Simulation summary

compound	symmetry	case	functional	remark	result
B substituting for Si at the (131) twin boundary in C54 TiSi2	-	1.37 solute atoms per nm², with a the shortest axis and c the longest	RPBE	not checked against measurements	energy of segregation from the same kind of site in bulk TiSi2 to the most stable site (negative if bound) -0.92 eV
oxygen vacancy (V_O) close to the interface between amorphous Al2O3 and amorphous InGa3Zn2O8	-	3.2 Å into the amorphous Al2O3 from interface 1, at a site bonded to 4 Al	TASK	one site in one model; one charge is only metastable; a lower structure may be missing; the same calculation in HSE06 missed its lab check	E(+2/+1) − E_V, with E_V of amorphous InGa3Zn2O8 3.75 eV; E(+2/0) − E_V, with E_V of amorphous InGa3Zn2O8 3.60 eV
Ir(100) slab, initially bare, with H surface coverage of 3.4 atoms per square nanometre	-	1.18 nm² cell	r2SCAN+rVV10	from a provisional projection	mean ICOHP per H-Ir bond, added H with 2 Ir neighbors -2.22 eV; mean ICOBI per H–Ir bond, added H with 2 Ir neighbors 0.32
HfGa	Pbcm	r2SCAN structure, axes c < b < a	HSE06	-	ρ₀λ product along a (constant mean free path approximation) 121 ×10⁻¹⁶ Ω m²; b-axis ρ₀λ figure of merit in the constant-mean-free-path approximation 28.8 ×10⁻¹⁶ Ω m²; ρ₀λ product along c (constant mean free path approximation) 18.4 ×10⁻¹⁶ Ω m²; constant-mean-free-path ρλ (harmonic mean over the three principal axes) 30.9 ×10⁻¹⁶ Ω m²
a-SiO2 (4.1 OH/nm²)	-	Mo(CO)6 adsorbed on a full inhibitor layer of CF3COOH (bound by CF3COOH + OH* → C2O2F3* + H2O; 3.4 per nm²), less one molecule per cell,, 1.45 nm² cell	ωB97M-V//r2SCAN+rVV10	not checked against measurements; one patch of a glass that a learned potential made; the slab has a lower form	E_ads of the molecule (negative = bound) -0.69 eV
fluorinated β-Ga2O3(010), with 11.6 F per nm²	-	ligand transfer F* + Hhfac → hfac* + HF, which hands hfac to a top Ga atom (originally bonded to 3 F and 2 O), 1.37 nm² cell	rev-vdW-DF2//r2SCAN+rVV10	not checked against measurements; the surface is metastable, as it has a lower form	adsorption energy E_ads prior to reaction, with negative values for exothermic adsorption -1.11 eV; energy change of reaction, separated reactants to products after desorption -0.28 eV; reaction energy to the adsorbed products, referenced to the separated reactants, excluding desorption -1.00 eV; desorption energy of the volatile product 0.72 eV; ΔE_rxn (separated reactants → separated products, lowest-energy surface configuration found) -0.43 eV
gas-phase ligand exchange Ru(Me-amd)2(CO)2 + Si2H6 → RuH(Me-amd)(CO)2 + CH3NC(CH3)N(CH3)SiH2SiH3	-	Me-amd: N,N'-dimethylacetamidinate	ωB97X-D3(BJ) (ωB97X-V for some structures)	-	ΔS of reaction at 1 bar and 298 K 26.8 J/(mol K); ΔZPE of reaction 4.8 kJ/mol
clean Mo(110) surface	-	reaction HCOOH → CHO2* + H* (by C-H scission), 1.12 nm² cell, gas at 10 Pa	transition-state theory on rev-vdW-DF2//r2SCAN+rVV10	this method missed its lab check on sticking probabilities	log₁₀ of the net reaction rate per surface site (s⁻¹) at 150 °C, side reactions ignored 4.6; log₁₀ of the net reaction rate per surface site (s⁻¹) at 250 °C, side reactions ignored 4.5; log₁₀ of the net reaction rate per surface site (s⁻¹) at 350 °C, side reactions ignored 4.5; log₁₀ of the net reaction rate per surface site (s⁻¹) at 450 °C, side reactions ignored 4.5
Ge(100)-(2×1), with one Cl on each dimer atom	-	etch step (*Ge)2(*GeCl)GeCl + Cl2(g) → (*Ge)(*GeCl)GeCl2 + *GeCl (Cl2 breaking the Ge-Ge back bond), 1.28 nm² cell	r2SCAN+rVV10	-	length of the new Ge-Cl bond in the product (shorter of two) 2.18 Å; length of the new Ge-Cl bond in the product (longer of two) 2.24 Å
breaking of the Ge-Si bond in a cluster model of SiGe, Ge(GeH3)2(OH)-SiH3, on reaction with HF2⁻ in the aqueous phase	-	3 further explicit waters, etchant at 1 mol/L, an alternative to the lowest path found, associative path	LC-ωPBE-D3(BJ)/SMD//B3LYP-D4	this method missed its lab check; ωB97M-V's barriers for Ge and SiGe are far above those from measured etch rates	Gibbs free energy barrier at 25 °C (largest rise from the reactants or any preceding minimum) 167.1 kJ/mol
Mo(NMe2)4 adsorbed on β-Si3N4(0001) with 6.0 F and 6.0 NH per nm²	-	coverage 0.67 per nm², intact	ωB97M-V//r2SCAN+rVV10	not checked against measurements	adsorption energy, negative when adsorption is favourable -0.66 eV
H-Si(100) surface (2×1, 1 H on each dimer atom)	-	etch step (*O)2(*SiH)SiH + H(g) → (*O)(*SiH)SiH• + *OH (H• breaking the Si-O back bond, from the O side; O inserted in two of its back bonds), 1.18 nm² cell	r2SCAN+rVV10	-	zero-point energy correction to the reaction energy relative to the separated reactants 0.23 eV
amorphous InGaZnO_x (In/Ga/Zn molar ratio 2/1/2)	-	In atom (bonded to 6 O; 2.66 Å from the defect) at interstitial H (charge +1; as a hydroxyl; nearest metals Ga at 2.4 Å, In at 2.4 Å, In at 2.7 Å, Zn at 2.8 Å and Zn at 3.0 Å)	HSE06 on r2SCAN geometries	such values missed their lab check, which had only other elements; a learned potential made the glass; the sign means little, as η is near 1	¹¹⁵In NQCC (C_Q) -148 MHz
free-standing HfO2 slab (parent phase: monoclinic P21/c, orientation: (-111), cation layers: 2)	-	in-plane lattice relaxed, with areas as cut, bare	r2SCAN+rVV10	not checked against measurements	surface energy γ (mean of both faces) 1.37 J m-2; energy measured from that of the bulk P21/c monoclinic structure 933.8 meV per cation; magnitude of the vacuum-level offset between the two faces 0.00 eV
indium gallium zinc oxide	P2/m	P_O, with its cations ordered, on the O site with 2 Ga + 2 Zn neighbours at a mean 2.03 Å, net spin 1 μB at charge 0 and 0 μB at charge -1, in a metastable form at charge -1	HISS	one charge is never the lowest (negative U); this method missed its lab check	acceptor level (−/0) above E_v 3.11 eV; acceptor level (−/0) below E_c 0.94 eV
solid Zr(C5Me5)(CH6B)3 (CH6B has SMILES [BH3-]C)	-	molecular crystal, space group P43, 4 formula units per primitive cell	rev-vdW-DF2	this method missed its lab check on differences between like compounds; this functional's sublimation energies depend on the pseudopotentials	electronic sublimation energy (no vibrational corrections) 118.3 kJ/mol; molar enthalpy of sublimation at T = 298 K, taken as the electronic sublimation energy minus 2RT 113.4 kJ/mol; energy required to separate the crystal into isolated molecules frozen at their crystal geometry 121.0 kJ/mol; molecular relaxation energy (gas-phase minimum minus isolated molecule at its crystal geometry) -2.7 kJ/mol